According to DFT (r2SCAN), a P–C defect pair (P(In)–C(P)) in zinc-blende InP (charge +1, C3v symmetry, local vibrational mode: the 8th highest of 8 found about its light atoms, 2-fold degenerate, in a phonon gap) (remark: its lab check passed, but had no case like this; further local modes may be missing) has a change in harmonic wavenumber when the defect's carbon-12 atom is replaced by carbon-13 of -0.2 cm⁻¹.
According to rev-vdW-DF2, the band of the O-H stretch of hydrogen-bonded OH bonded to Hf and two La (one mode per cell) at the reacting site after the step O-H* + HfCl4 → O-HfCl3* + HCl on hydroxylated h-La2O3(0001) slab carrying 10.0 OH groups per nm² (1.2 nm² cell) (remark: one of several forms of this termination; the product may have lower forms) has a mean length of the bonds involved in the stretch of 0.986 Å.
At the binary-encounter-Bethe (BEB) theory on G0W0 levels//ωB97X-D3(BJ) level, gaseous NiPr (name: isopropylnitrene) (remark: not checked against measurements) shows a 100 eV total electron ionisation (EI) cross-section of 10.0 Å², a 200 eV total electron ionisation (EI) cross-section of 8.02 Å², a 500 eV total electron ionisation (EI) cross-section of 4.73 Å² and a 1000 eV total electron ionisation (EI) cross-section of 2.87 Å².
At the DFT (PBEsol) level, monolayer Ga2SSe2 in the α-In2Se3 structure with atomic sequence Se–Ga–S–Ga–Se from bottom to top (relaxed from a polar start, fourfold metal below and sixfold above) (remark: not checked against measurements) shows an E_VBM − E_vac (top side) of -6.225 eV and a CBM energy referenced to the top-surface vacuum level of -4.837 eV.
At the r²SCAN+rVV10 level, a free-standing (010) film of 6 cation layers cut from antipolar orthorhombic (Pbca) ZrO2 (indexed on a 10.1 × 5.3 × 5.1 Å cell, with 2 HF taken up on each face per 51 Å² cell) (remark: not checked against measurements) shows an average Bader charge per cation in cation layer 1 from each surface, both sides averaged of 2.69 e, an average Bader charge per cation in cation layer 2 from each surface, both sides averaged of 2.68 e and an average Bader charge per cation in cation layer 3 from each surface, both sides averaged of 2.68 e.
According to HSE06 on r²SCAN+rVV10 geometries, MoS2 (2H polytype, P63/mmc) containing 7.7×10²⁰ W atoms per cm³ on 4.17% of its Mo lattice sites (bulk layered crystal, periodic array of neutral dopants, at the undoped r2SCAN+rVV10 lattice, no spin-orbit coupling) (remark: not checked against measurements) has a free carriers per dopant in the host bands of 0.00, a theoretical band gap Eg of the undoped host of 1.489 eV and a theoretical Eg between filled and empty bands (doped supercell, sampled k-points) of 1.483 eV.
According to r²SCAN+rVV10, the reaction Si-O + H2S → Si-SH + H-O of one molecule with one Si-O bond in La2Si2O7 in the amorphous state (at one typical bond) (remark: this method missed its lab check on reaction energies; a learned potential made the glass; the search is unsure in glasses with a metal; many such bonds gave no path) has a ΔE_rxn (vs. free molecule + empty glass, negative = favourable) of 1.72 eV.
At the HSE06-D3(BJ)//r²SCAN+rVV10 with a ωB97M-V cluster correction level, the reaction O-H* + O-Ga(NMe2)2* → (O)2Ga(NMe2)* + HNMe2 (later ligand exchange; following O-H* + Ga(NMe2)3 → O-Ga(NMe2)2* + HNMe2; the grafted Ga is bonded to one O and one OH of the surface) on a-SiO2 slab with a surface OH concentration of 4.1 per nm² (1.45 nm² cell) (remark: r2SCAN+rVV10 missed its lab check on barriers; one patch of a glass that a learned potential made; the path ends above the lowest product, and the step's own rise may be far lower; the starting surface has a lower form) shows an overall Ea (max. rise from any state to a later state, incl. desorption) of 2.38 eV.